Cu diffusion along the symmetric tilt grain boundary of hcp Ru with boundary plane (101̄1) and tilt axis [12̄10] / PBEsol (remark: the same calculation in r2SCAN missed its lab check) / diffusion barrier of the Cu_RuV_Ru pair along [12̄10]: 1.96 eV / diffusion barrier of the Cu_RuV_Ru pair along [101̄2̄]: 2.62 eV